* Mo$_{2}$Pt$_{3}$Pd in Pmm2, No. 25, (110) face, film 9.0 angstroms in thickness: GGA-PBEsol work function 5.27 eV
* GaSe, neutral vacancy on the Ga sublattice (V$_{\mathrm{Ga}}$) in a sheet, supercell of 36 atoms: LDA work function 5.69 eV
* TiVGe2Si2 in F222, (110) surface, 6.3 Å film: r²SCAN work function 4.71 eV
* Zr$_{3}$N$_{2}$ in R-3c, No. 167, (0001) face, film 10.4 angstroms in thickness: GGA-PBE work function 4.42 eV
* rock salt VC, (001) face, film 6.2 angstroms in thickness: revPBE work function 3.89 eV; vs lab value: VC (Fm-3m): work function = 3.8 eV
* MgPb in P4/mmm, (110) surface, 15.7 Å film: GGA-PBE work function 3.77 eV
* Ti$_{2}$CN in R-3m, No. 166, (11-20) face, film 7.5 angstroms in thickness: GGA-PBE work function 3.45 eV
* ordered RuGe$_{0.5}$Si$_{0.5}$ in P4/mmm, No. 123, (110) face, film 6.3 angstroms in thickness: GGA-PBEsol work function 4.88 eV